Calculated properties

NaCaSiO3(OH) in P21; DFT (r2SCAN); crystal density 2.80 g cm⁻³; formation energy with respect to competing phases -9 meV atom⁻¹; cohesive energy 5.32 eV atom⁻¹
antifluorite K2S; r2SCAN+rVV10; crystal density 1.84 g cm⁻³; formation energy with respect to competing phases -173 meV atom⁻¹; cohesive energy 2.91 eV atom⁻¹; vs measured: density 1.8 g/cm³ (fluorite, X-ray), cohesive energy 2.89 eV per atom (heats of formation)
Tl3Mg5Tm in I4mm; DFT (r2SCAN); crystal density 7.10 g cm⁻³; formation energy with respect to competing phases 70 meV atom⁻¹; electronic density of states at the Fermi level N(EF) 0.39 per eV per atom
Na2AuSb in Cmcm; r2SCAN+rVV10; crystal density 6.03 g cm⁻³; formation energy with respect to competing phases -62 meV atom⁻¹; cohesive energy 2.73 eV atom⁻¹
CrSi2O5 in C2/m; r2SCAN+U; crystal density 2.60 g cm⁻³; formation energy with respect to competing phases 65 meV atom⁻¹
Cr2NiTe4 in C2/m; DFT (PBE); crystal density 7.03 g cm⁻³; formation energy with respect to competing phases 33 meV atom⁻¹; cohesive energy 3.40 eV atom⁻¹; electronic density of states at the Fermi level N(EF) 0.62 per eV per atom
cubic perovskite URbO3; DFT (r2SCAN); crystal density 7.59 g cm⁻³; formation energy with respect to competing phases -65 meV atom⁻¹; cohesive energy 6.13 eV atom⁻¹
AlInO3 in R3m; DFT (r2SCAN); crystal density 5.80 g cm⁻³; cohesive energy 5.44 eV atom⁻¹
EuCu2Al2 in I4/mmm; DFT (r2SCAN); crystal density 6.09 g cm⁻³; formation energy with respect to competing phases 32 meV atom⁻¹; cohesive energy 3.75 eV atom⁻¹; electronic density of states at the Fermi level N(EF) 0.84 per eV per atom
SrFe2O(BO3)2 in R-3; DFT (r2SCAN); crystal density 3.05 g cm⁻³; formation energy with respect to competing phases 57 meV atom⁻¹; cohesive energy 5.96 eV atom⁻¹
ScAuO2 in P63/mmc; DFT (PBEsol); crystal density 8.40 g cm⁻³
SnTcO4 in I41md; DFT (r2SCAN); crystal density 6.69 g cm⁻³; formation energy with respect to competing phases 22 meV atom⁻¹; cohesive energy 5.23 eV atom⁻¹
MoSrF6 in Fm-3m; DFT (r2SCAN); crystal density 2.96 g cm⁻³; cohesive energy 4.87 eV atom⁻¹
NbInO3 in I-42d; DFT (r2SCAN); crystal density 5.64 g cm⁻³; cohesive energy 5.76 eV atom⁻¹; electronic density of states at the Fermi level N(EF) 0.026 per eV per atom
PdRhAs in P4/nmm; r2SCAN+rVV10; crystal density 10.25 g cm⁻³; formation energy with respect to competing phases 7 meV atom⁻¹; cohesive energy 4.94 eV atom⁻¹; electronic density of states at the Fermi level N(EF) 0.13 per eV per atom
NbBaN2 in P4/nmm; DFT (r2SCAN); crystal density 6.25 g cm⁻³; formation energy with respect to competing phases 126 meV atom⁻¹; cohesive energy 5.66 eV atom⁻¹; electronic density of states at the Fermi level N(EF) 0.51 per eV per atom